Calculated properties

Compound  Symmetry  System  Theory  Remark  Result  observed
SrRhZn  P4/nmm  (100) surface, 4.5 Å film  r²SCAN  -  mean distance to the nearest neighbour 2.588 Å; distance between the film's outermost nuclei 2.795 Å; shortest distance between two atoms 2.485 Å  -
WMo  Cmme  (010) surface, 8.9 Å film  EAM (force field)  -  surface energy 2.36 J/m2  -
Ga₂MgS₂Se₂  No. 1  -  r²SCAN  -  volume 23.9 Å³/atom  -
B11 AgTi  No. 129  tungsten at the silver position (W_Ag), 1 in every 16 substituted  LDA  doubtful: it includes the strain energy of another functional's geometry  substitution energy 2.05 eV  -
Fr2MoOCl5  I4mm  (100) surface, 14.5 Å film  HSEsol  -  calculated band gap 2.47 eV  -
cubic Li₂S  -  neutral interstitial hydrogen atom (Hᵢ), sulfur-rich, 48 atoms/cell  PBEsol  -  defect formation energy 1.94 eV  -
Au8InSn2  C2/m  (100) surface, 7.4 Å film  r²SCAN  -  density of states within about 0.2 eV of the Fermi level 0.370 states/eV per atom  -
WPt5  Cmmm  -  WC  -  calculated band gap 0.00 eV  -
tetragonal perovskite KNbO₃  -  europium at the potassium position (Eu_K), 1 in every 6 substituted  DD-RSH-CAM  doubtful  calculated widest gap near the Fermi level 2.373 eV; net spin moment of the cell 6.75 μB; largest spin moment on one atom 6.961 μB  -
MgNbPt2  P4/mmm  (110) surface, 8.1 Å film  HSE06  -  density of states within about 0.2 eV of the Fermi level 0.529 states/eV per atom  -
W5Mo  P4/mmm  V substituting for W (site 3 of 3), 1 in 20  BLYP  -  density of states within about 0.4 eV of the Fermi level 0.528 states/eV per atom  -
(11-20)-oriented F₂NiPt surface  No. 166  7.0 Å thick layer  PET-OMat-S (machine-learned potential)  -  surface energy 0.73 J/m2  -
Nd₂O₂S  No. 164  -  PBEsol+SOC  -  net moment 1.18 μB/atom  -
(001)-oriented Li₂O surface  No. 136  10.7 Å thick layer  sX-LDA  -  calculated band gap 4.13 eV  bulk Li2O (Fm-3m): band gap 8.0 eV (single crystal)
MgYAu2  P4/mmm  -  r²SCAN  -  density of states within about 0.4 eV of the Fermi level 0.465 states/eV per atom  -
chalcopyrite AlCuS₂  -  zirconium at the aluminum position (Zr_Al), 1 in every 10 substituted  PBEsol+SOC  -  net spin moment of the cell 0.997 μB; largest spin moment on one atom 0.575 μB; largest orbital moment on one atom, in size 0.062 μB  -